DFT results

At the rSCAN level, D019 Ti3In [P6_3/mmc, #194] shows a DOS within ~0.2 eV of E_F of 0.881 states/eV per atom.